δ-GaSe [P63mc], -1% uniaxial strain along [1-100] by r2SCAN+D3(BJ) -> lattice parameter a 3.729 Å, lattice parameter c 32.25 Å, crystal density 5.054 g/cm^3, ⟨d$_{NN}$⟩ 2.438 Å, shortest bond length from Se to its first coordination sphere 2.447 Å, longest Se bond length in the first coordination shell 2.454 Å; vs measured: unstrained GaSe (hexagonal): density 5.03 g/cm³ (300 K); unstrained GaSe (hexagonal, c = 32.0 A polytype, P63mc): a = 3.755, c = 31.99 Å
SrLaCdIn [F-43m] by r2SCAN -> crystal density 5.920 g/cm^3, ⟨d$_{NN}$⟩ 3.457 Å, lattice parameter a 7.985 Å, mean distance between the cadmium site and the 8 closest atoms 3.457 Å